DFT results

With DFT (r2SCAN), we obtain for Mo₃Nb₆Zr₂Hf (Cmmm) a volume of 18 Å³/atom.